Simulation summary

Formula, Space group, System, Method, Remark, Result
Ba2AuSb, -, "thin (110)-oriented layer, slab thickness of about 12 Å, indexed in the ordered cell, Sb atoms nearest the surface replaced with P", hybrid DFT (HSE06), -, calculated minimum vertical band gap 1.069 eV
ordered SrPtGa0.5Al0.5, Ibam, "(110) slab, film thickness 11.4 Å", hybrid DFT (HSE06), -, E_vac − EF 2.99 eV
FrTe, Pbam, "Sb_{Te}, 1/16 substitution", DFT (PBEsol), -, substitution energy 1.36 eV
Y2Sc2AlN5, C2/m, "(110) slab, film thickness 12.1 Å", WC, -, calculated band gap 0.88 eV
CdSiSbAs, I212121, -, hybrid DFT (HSE06), -, calculated band gap 0.89 eV
Ti6RuFe, -, "thin (100)-oriented layer, thickness ≈ 11 Å, indexed as {110} in the underlying tetragonal cell, Ni substituted for the outermost Fe", AM05, -, calculated band gap 0.00 eV
Hf2Nb4CN5, P3m1, "V_{Hf}⁰ (next to 6 N), 48-atom host supercell", DFT (r2SCAN), -, DOS near EF (about ±0.4 eV) 0.235 states/eV per atom
SmB2C2, P4/mbm, -, DFT (PBEsol), -, ΔEf -0.45 eV atom⁻¹
ordered Cd0.6Hg0.4Se0.2Te0.8, R3m, "(11-20) slab, film thickness 9.1 Å", PBEsol+D3(BJ), -, calculated band gap 1.21 eV
Ti6Pt7Al16, Fm-3m, "Ni_{Pt} (site 1 of 2), 1/7 substitution", DFT (r2SCAN), -, substitution energy 1.24 eV
TaNbIn, I4mm, "(100) slab, film thickness 6.9 Å", DFT (r2SCAN), -, average nearest-neighbor distance 2.760 Å; z_max − z_min of the slab's atomic positions 5.243 Å; minimum interatomic distance 2.660 Å
Y2C2Se, P-1, "O_{C} (site 2 of 2), 1/12 substitution", DFT (PBEsol), -, DOS near EF (about ±0.4 eV) 0.284 states/eV per atom
Ca2AlBiO6, P21/c, -, TM, doubtful: it includes the strain energy of another functional's geometry, ΔEf -2.42 eV atom⁻¹
Ca3Pd7Ag2, C2/m, "V_{Ca}⁰ (16-fold site), 36-atom cell, μi = μi(pure element)", hybrid DFT (HSE06), doubtful: it includes the strain energy of another functional's geometry, defect formation energy 3.12 eV
Hf2Sn, I4/mcm, "(100) slab, film thickness 13.6 Å", HLE17, -, calculated band gap 0.00 eV
AuCu2NiSn2, C2/m, "(100) slab, film thickness 19.5 Å", WC, -, E_vac − EF 4.46 eV